Compound; Case; Theory; Remark; Molecular E_ads, negative for exothermic adsorption [eV]
amorphous SiO2 with 4.1 OH per nm²; "bis(cyclopentadienyl)ruthenium adsorbed on a full inhibitor layer of butylphosphonic acid (bound by BuPO3H2 + OH* → PC4H10O3* + H2O; 3.4 per nm²), 1.45 nm² cell"; HSE06-D3(BJ)//r2SCAN+rVV10; "not checked against measurements; one patch of a glass that a learned potential made; the slab has a lower form"; -0.80
amorphous Si3N4 with 4.3×10¹⁴ cm⁻² NH2 and 4.3×10¹⁴ cm⁻² NH; WCl5 adsorbed, 1.16 nm² surface unit cell; rev-vdW-DF2//r2SCAN+rVV10; "not checked against measurements; includes a surface proton's move; one patch of a glass that a learned potential made; the slab has a lower form"; -2.08
bare (110) face of tungsten; "tetrakis(dimethylamido)hafnium adsorbed on a full inhibitor layer of methanethiol (bound by MeSH → CH3S* + ½ H2; 8.1 per nm²), less one molecule per cell,, 1.48 nm² surface unit cell"; rev-vdW-DF2//r2SCAN+rVV10; "not checked against measurements; the reference layer relaxed to a lower form"; -0.67
bare (100) face of TiN; "MoCl5 adsorbed on a full inhibitor layer of trichloro(propyl)silane (bound by Si(nPr)Cl3 → SiC3H7Cl2* + Cl*; 1.7 per nm²), less one molecule per cell,, 1.78 nm² surface unit cell"; rev-vdW-DF2//r2SCAN+rVV10; "not checked against measurements; its electronic state is in doubt"; -5.04
bare (0001) face of ruthenium; "HfCl4 adsorbed on a full inhibitor layer of methanesulfonic acid (bound by MeSO3H → CH3SO3* + ½ H2; 5.7 per nm²), less one molecule per cell,, 1.57 nm² surface unit cell"; optB88-vdW//r2SCAN+rVV10; "not checked against measurements; a better pose may have been missed; the inhibitors move aside, over an unknown barrier"; -1.69
bare Mo(110); "MoO2Cl2 adsorbed on a full inhibitor layer of hexanethiol (bound by HexSH → C6H13* + S* + ½ H2; 2.6 per nm²), less one molecule per cell,, 1.54 nm² cell"; r2SCAN+rVV10; "not checked against measurements; the inhibitors move aside, over an unknown barrier"; -4.65
amorphous Al2O3 with 7.2 OH per nm²; 1-octanethiol adsorbed, 2.22 nm² cell; r2SCAN+rVV10; "not checked against measurements; one patch of a glass that a learned potential made; the slab has a lower form"; -1.32
bare (111) face of copper; "bis(ethylcyclopentadienyl)ruthenium adsorbed on a full inhibitor layer of 1,3-dimethylimidazol-2-ylidene (bound by IMe → C5H7N2* + ½ H2; 3.4 per nm²), 1.48 nm² surface unit cell"; r2SCAN+rVV10; not checked against measurements; -0.73
amorphous TiO2 surface with an OH density of 4.1 nm⁻²; ethanol adsorbed, 1.46 nm² surface unit cell; r2SCAN+rVV10; "not checked against measurements; one patch of a glass that a learned potential made"; -1.24
amorphous HfO2 surface with an OH density of 6.7 nm⁻²; HfI4 adsorbed, 1.19 nm² surface unit cell; optB88-vdW//r2SCAN+rVV10; "not checked against measurements; one patch of a glass that a learned potential made"; -2.66